First-principles data

unsupported (001) nanosheet comprising 6 cationic layers of orthorhombic Pca21-Hf0.5Zr0.5O2, polar along c, alternating Hf/Zr cation planes, 26 Å² surface cell with 1 HCl added per face, faces named after the polarization direction as cut / HSE06 on r²SCAN+rVV10 geometries (remark: not checked against measurements; the film left that phase as it relaxed, and what it became depends on the search; sensitive to the arrangement of H) / vacuum level difference between the polar faces (positive minus negative): 0.00 eV
bare, unpassivated amorphous InGaZnO4, surface Zn atom (bonded to 3 O, and to O of the adsorbate; 1.6 Å below the adsorbate-free surface's top heavy atom) beside intact adsorbed EtOH, areal coverage of 0.86 per square nanometer / r²SCAN on r²SCAN+rVV10 geometries (remark: one small patch, and a learned potential made the glass) / ground-state QTAIM charge of Zn: 1.32 e / final-state partial charge on Zn from Bader analysis, including the charge of the core hole: 1.91 e
CH3CHC* → CH2CHC* + H* on Co(0001) / rev-vdW-DF2 (remark: not checked against measurements) / surface reaction energy ΔE, each adsorbate in its own cell: -0.06 eV
amorphous indium gallium oxide with an atomic In:Ga ratio of 1:1, Ga atom (bonded to 4 O; 2.63 Å from the defect) at an O vacancy holding one H (charge -1; as H on metal; the missing O was bonded to 3 In; nearest metals In at 1.7 Å, In at 1.9 Å, In at 2.4 Å, Ga at 3.4 Å and In at 3.4 Å) / LAK on r²SCAN geometries (remark: such values missed their lab check; a learned potential made the glass; metals trap two of the electrons, and in HSE06 such forms are almost never as stable as charge +1) / NQCC C_Q for Ga-71: -16.4 MHz
oxidation of the Si-Si linkage in SiH2(SiH3)-SiH3 (a molecular model of silicon) in aqueous media with H2SO5 as the oxidant, one-step oxidation mechanism, with 3 additional explicit waters, etchant as a preformed complex at 1 M / ωB97M-V/SMD//B3LYP-D4 (remark: this method missed its lab check) / ΔGRC relative to isolated reactants (T = 25 °C): 31.6 kJ mol⁻¹ / Gibbs energy of the transition state relative to the separated reactants (2 Si-O bonds form, Si-Si breaks, O-O breaks and 2 H transfers, 25 °C): 135.1 kJ/mol / ΔG(separated reactants → product complex) at 25 °C: -470.1 kJ mol⁻¹
clean m-HfO2(001), etch step HCl(g) → Cl (on 2 Hf) + H (on 1 O) (HCl splitting its H-Cl bond, starting over Hf and O), 1.06 nm² surface cell / HSE06-D3(BJ)//r²SCAN+rVV10 (remark: not checked against measurements; other bonds change too; the surface is metastable, as it has a lower form) / reaction energy of the same dissociation from separated reactants to the lowest-energy product found (bonding may differ from the equation): -3.17 eV
otherwise H-passivated Si(001)-(2×1) surface, band of the bend of SiH bonded to Cl and two Si (the lower in wavenumber of 2 such; one mode per cell) at the reacting site before the step Cl* + H* → HCl(g) (with one atom from each of two neighbouring top atoms that aren't dimerised (SiH-Cl and GeH-H); each site atom also has an outer H), cell area 2.4 nm² / PBEsol (remark: not checked against measurements; rough, from few k-points) / IIR per cell (in-plane, x + y): 640 km/mol
surface reaction SiH2N(C(CH3)(NCH(CH3)2))(CH(CH3)2)(ads) → iPr-amd(ads) + SiH2(ads) on the Ni/Si termination of NiSi(111), iPr-amd: N,N'-diisopropylacetamidinate / rev-vdW-DF2 (remark: not checked against measurements) / surface reaction energy ΔE, each adsorbate in its own cell: -0.41 eV
quartz (SiO2) (P3_221, #154), H at an interstitial site neighboring a Hf atom occupying a Si lattice site, total spin moment of 1 μB in the 0 charge state and 0 μB in the -1 charge state, with a metastable structure in the 0 charge state / r²SCAN + one-dimensional multiphonon theory with HSE06 coupling (remark: one charge is never the lowest (negative U); one vibration describes it poorly; other routes probably dominate; depends on where the coupling is taken; such values missed their lab check badly, and real capture can be far faster) / hole capture cross section by direct multiphonon emission at 300 K for the defect in charge state -1: 1.7e-15 cm²
rupture of the Si–N bond of Si(NH2)2F-NHSiH3 (a molecular model of silicon nitride) by a water molecule aided by the H2PO4⁻ anion under aqueous conditions, 3 additional explicit H₂O, etchant at 1 mol L⁻¹, associative reaction path / LC-ωPBE-D3(BJ)/SMD//B3LYP-D4 (remark: this method missed its lab check; in ωB97M-V/SMD it lies below a neighboring minimum, so is no barrier from that side) / relative free energy of the second transition structure (H transfer) at 25 °C, with the sum of the isolated reactants set to zero: 15.2 kJ mol⁻¹ / Gibbs free energy of TS3 (H transfer) relative to the separated reactants at 25 °C: -7.8 kJ mol⁻¹ / Gibbs energy of the sixth transition state relative to the separated reactants (H transfer, 25 °C): -30.2 kJ/mol
one W atom on free-standing monolayer 1H-WS2 with two S vacancies, one in each face and as close as they can be / r²SCAN+rVV10 (remark: not checked against measurements) / ΔE‡ for passage through the sheet, relative to the landing site: 3.18 eV
m-phase HfO2(010) film between TiN(001) contacts with 7.5 added oxygen atoms per square nanometer, Ti atom (bonded to 6 N at 2.08 to 2.14 Å; 4.4 Å into the electrode from the electrode's outer plane) in a stack / r²SCAN (remark: one small model of the interface) / ground-state QTAIM charge of Ti: 1.86 e
Rh (Fm-3m, #225), freestanding 0.66 nm thick membrane with (111) surface orientation, made, 3 atomic layers thick, top surface covered by an ordered nitrogen overlayer at 8 atoms nm⁻², T = 300 K, current ∥ [1-21] / RPBE on rescaled r²SCAN geometries (remark: not checked against measurements; functionals differ widely on its moments) / ballistic conductance per unit width for a Fermi level shift of -0.2 eV: 12.6 G₀/nm / ballistic conductance per unit width for a Fermi level shift of -0.1 eV: 12.4 G₀/nm / ballistic conductance per unit width for a Fermi level shift of +0.1 eV: 11.0 G₀/nm / ballistic conductance per unit width for a Fermi level shift of +0.2 eV: 11.6 G₀/nm
unsupported 5-cation-layer slab model of the brookite TiO2 (210) surface, hkl relative to a 9.2 Å × 5.4 Å × 5.1 Å cell, unpassivated / r²SCAN+rVV10 (remark: this method missed its lab check) / relative change in interlayer spacing from the bulk value for cation layers 1 and 2 (layer 1 at the surface, mean of the two faces): -0.2 % / relative change in interlayer spacing from the bulk value for cation layers 2 and 3 (layer 1 at the surface, mean of the two faces): -0.7 %
Ti(C2H5)Cl3 adsorbed on Al-terminated Al3Ti(110) / optB88-vdW//rev-vdW-DF2 (remark: the same calculation in rev-vdW-DF2 missed its lab check) / formation energy relative to Ti(s), CH4(g), HCl(g) and H2(g): -4.74 eV
SiH3SiH2(ads) on Ru(10-11) / r²SCAN+rVV10//rev-vdW-DF2 (remark: the same calculation in rev-vdW-DF2 missed its lab check; some starts fell apart, so it may be short-lived) / formation energy referenced to gas-phase SiH4 and H2: -3.06 eV
wurtzite AlN(0001) capacitor with short-circuited Ir(001) electrodes, 8-cation-plane slab, fcc Ir epitaxially strained to the slab, atomically abrupt contacts, no domain walls / r²SCAN+rVV10 (remark: not checked against measurements) / minimum principal strain of the electrode matched to the film (tensile positive): -1.3 % / first principal strain ε1 of the electrode lattice-matched to the film (tension positive): -0.3 %
attack of two HF molecules in water that cleaves the Ti–O bond of Ti(OH)3-OTi(OH)3 (a molecular model of TiO2), 3 extra explicit H2O, [preassociated etchant] = 1 M, via initial coordination of the entering group to the metal / ωB97M-V/C-PCM//B3LYP-D4 (remark: this method missed its lab check; the change with temperature is unreliable; the metal has fewer neighbors than in many solids, so may react far more easily than its film; the metal may hold too few waters; ωB97M-V's barriers on metals are below measured ones; forms with a further bridge, which can be much lower, were left out) / log10 k (Eyring, per bond, k in s⁻¹, 80 °C, 1 M preassociated etchant): 3.5
N on O's site in amorphous In-Zn oxide (In:Zn = 2:1), at an O site originally bonded to Zn at 1.90 Å, In at 2.05 Å, In at 2.08 Å, Fermi level at the conduction band minimum, against ½N2 and ½O2 / HSE06 (remark: a learned potential made the glass; not checked against measurements, and a related check on crystals missed; a single hole may be bound too weakly; one site in one model) / E_f (q = 0): 4.39 eV
non-crystalline Al2O3 with 7.2 surface OH groups per square nanometer, reaction O-H* + WCl5 → O-WCl4* + HCl, A = 1.11 nm², P = 10 Pa / transition-state theory on rev-vdW-DF2//r²SCAN+rVV10 (remark: this method missed its lab check on sticking probabilities; a lower path may exist; includes a surface proton's move; one patch of a glass that a learned potential made; the adsorbed molecule has a nearly broken bond; the slab has a lower form; with estimated vibrations) / Arrhenius activation energy referenced to the adsorbed state at 250 °C: 0.78 eV / base-10 logarithm of the unimolecular rate constant from the adsorbed state in s⁻¹ at 250 °C: 6.2
isolated system of one neutral yttrium atom and one neutral lutetium atom, lowest state found, referenced to the free atoms / scalar-relativistic Hartree-Fock (remark: not checked against measurements) / interaction energy at a separation of 0.35 Å: 9371.2 eV / interaction energy at a separation of 0.4 Å: 6415.9 eV / interaction energy at a separation of 0.45 Å: 4524.8 eV / interaction energy at a separation of 0.5 Å: 3230.7 eV / interaction energy at a separation of 0.6 Å: 1681.6 eV / interaction energy at a separation of 0.7 Å: 948.1 eV
SiH4 adsorbed on germanium (100)-(2×1) terminated with one Cl per dimer atom, coverage 0.78 × 10¹⁴ cm⁻², molecular state / r²SCAN+rVV10 (remark: not checked against measurements) / adsorption energy (negative if bound): -0.13 eV
InF3(01-12), ligand transfer F* + Hacac → acac* + HF, which hands acac to a top In atom (originally bonded to 6 F), 1.17 nm² cell / r²SCAN+rVV10 / ZPE(TS) − ZPE(adsorbed state): -0.01 eV / ZPE correction to the transition-state energy (vs. separated reactants): -0.04 eV / zero-point correction to the adsorption energy before reaction: -0.04 eV
NH2/NH3-terminated AlN(0001) (3:1, one adsorbate on each top Al atom), surface N atom (bonded to 2 H and Al, and to Al of the adsorbate; accepting an H bond from N, donating 2 H bonds to N; 0.1 Å above the adsorbate-free surface's top heavy atom) beside intact adsorbed AlMe2Cl, areal coverage of 1.00 per square nanometer / PBEsol ΔSCF on r²SCAN+rVV10 geometries (remark: its lab check passed, but had no case like this; the slab has an unscreened polarization field; the slab's own field lowers the top's lines by roughly 0.55 eV against the substrate's) / nitrogen 1s ionisation energy referred to the adsorbate-free surface's vacuum level after calibration against a single measured line: 402.04 eV / N 1s relative binding energy (substrate line set to zero): 1.20 eV
pseudomorphic Ta/Rh(100) / rev-vdW-DF2 (remark: the same calculation in r2SCAN+rVV10 missed its lab check on wetting) / energy per atom to add ML 1, referenced to strain-free bulk metal (negative if wetting): -0.07 eV / formation energy per atom of monolayer 2 relative to the unstrained bulk metal: -0.13 eV / formation energy per atom of monolayer 3 relative to the unstrained bulk metal: 0.27 eV / first-monolayer wetting energy per unit area relative to the bulk metal (negative = wetting): -0.15 J/m2 / binding energy per atom of the first monolayer relative to free atoms (positive = bound): 8.33 eV / energy per atom to bury the first monolayer beneath the top substrate layer: -1.08 eV
p(2×2)-O/Ir(111) (0.25 ML, fcc hollow), intact adsorbed RuCp2, areal coverage of 0.98 per square nanometer / r²SCAN on r²SCAN+rVV10 geometries (remark: partly dissociated, with a bond stretched by over 18%) / Φ (with adsorbate): 3.69 eV
CdSe (P6_3mc, #186), glide on (10-10) with slip vector 1/3[-12-10], cut through the narrow interlayer gap, 1.25 Å wide / HSE06 on r²SCAN geometries (remark: not checked against measurements) / unstable stacking energy, atoms relaxed only perpendicular to the fault plane: 844 mJ/m²
gas-phase ion-pair formation e⁻ + NiH(acac) → NiH⁺ + acac⁻ + e⁻, acac: acetylacetonato / ωB97M-V//ωB97X-D3(BJ) (remark: not checked against measurements) / thermodynamic threshold energy at 0 K: 9.32 eV
amorphous form of Ga2O3, Ga atom (neighbours O at 1.82, 1.83, 1.86 and 1.89 Å; nearest metal Ga at 2.96 Å; 2.49 Å from the defect) at interstitial H (charge 0; as H on metal; nearest metals Ga at 1.8 Å, Ga at 2.5 Å, Ga at 2.5 Å, Ga at 2.8 Å and Ga at 3.0 Å) / LAK on r²SCAN geometries (remark: a learned potential made the glass; the isotropic part lacks core polarization; this form is never the stable one in HSE06) / ⁶⁹Ga isotropic hyperfine coupling constant: -74.4 MHz / smallest-magnitude ⁶⁹Ga A-tensor principal value: -71.3 MHz / intermediate-magnitude principal value of the ⁶⁹Ga hyperfine tensor: -73.5 MHz / principal ⁶⁹Ga hyperfine coupling constant of largest magnitude: -78.4 MHz
Mo(PF3)6 adsorbed on Mo/N-terminated β-Mo2N(001) / optB88-vdW//rev-vdW-DF2 (remark: the same calculation in rev-vdW-DF2 missed its lab check) / adsorption energy E_ads (negative = bound): -0.82 eV / formation energy relative to Mo(s), HF(g), PH3(g) and H2(g): -13.22 eV
gas-phase dissociative electron attachment e⁻ + Rh(MeCp)(cod) → Rh(cod)⁻ + MeCp, cod: 1,5-cyclooctadiene / ωB97M-V//ωB97X-D3(BJ) (remark: not checked against measurements; a ground state's spin is unsure) / thermodynamic threshold energy at 0 K: 3.89 eV
reaction SnF3(NH2)(g) → SnF3(g) + NH2(g) / CCSD(T)//ωB97X-D3(BJ) (remark: not checked against measurements) / BDE(0 K): 3.22 eV